| Crystal | Theory | Remark | Result |
|---|---|---|---|
| the gas-phase oxidative addition Mo(CH2CHCH2)Cp(CO) + H2 → MoH2(CH2CHCH2)Cp(CO) | r2SCAN-D4//ωB97X-D3(BJ) | the same calculation in ωB97M-V missed its lab check on transition metals' reaction enthalpies | reaction enthalpy ΔHr (298 K) -97.8 kJ mol⁻¹ |
| a single Ir adatom on Ta(110) under 3% of biaxial compression | r2SCAN+rVV10 | not checked against measurements | hopping diffusion barrier E_hop along the lowest-barrier direction 0.755 eV |